Simulation summary

| Crystal | Symmetry | Method | Modulus of the nitrogen nuclear quadrupole coupling e²Qq/h [MHz] | Highest ν_NQR(N) [MHz] |
|---|---|---|---|---|
| Y2Fe2B2CN | P4mm, No. 99 | r²SCAN | 0.719 | 0.539 |